formula	space group	functional	volume [Å³ per atom]
TiNbTaN3	Amm2	GGA-PBEsol	10.3
barium phosphide	P-3m1	PET-OMAD-S (machine-learned potential)	34.3